Computed values

trigonal BaSb₂O₆(101̄2) on top of cubic Si(100); r2SCAN+rVV10 with HSE06 band edges; valence offset (film less substrate) -3.76 eV; conduction offset (film less substrate) -0.01 eV